Computed values

With ωB97M-V/SMD//B3LYP-D4 with no outer waters, we obtain for aqueous [Fe(C3H7NO2)(OH)(H2O)4]²⁺ (octahedral, sextet, ligand bound by 1 carboxyl O, protonated at amine N; ligand, in any protonation state: L-alaninate) a Wiberg bond order of the Fe–O(carboxyl) bond of 0.22, a WBI(Fe–OH) of 0.68, a minimum Fe–water Wiberg bond order of 0.20 and a largest Wiberg index between iron and any aqua ligand of 0.24.

Calculations on aqueous [Fe(C7H3NO4)(H2O)3]⁺ (distorted octahedral, sextet, ligand bound by 2 carboxyl O and 1 ring N; ligand, in any protonation state: dipicolinate) with ωB97M-V/SMD//B3LYP-D4 with no outer waters yield a Wiberg bond order of the Fe–O(carboxyl) bond of 0.36, a Fe–N(ring) WBI of 0.28, a minimum Fe–water Wiberg bond order of 0.22 and a largest Wiberg index between iron and any aqua ligand of 0.23.

With ωB97M-V/SMD//B3LYP-D4 with no outer waters, we obtain for [Fe(CH$_{2}$O$_{2}$)(OH)(H$_{2}$O)$_{4}$]2+ in water (octahedral, sextet, ligand bound by 1 carboxyl O, protonated at carboxyl O; ligand, in any protonation state: formate) a Wiberg bond order of the Fe–O(carboxyl) bond of 0.24, a WBI(Fe–OH) of 0.58, a minimum Fe–water Wiberg bond order of 0.18 and a largest Wiberg index between iron and any aqua ligand of 0.23.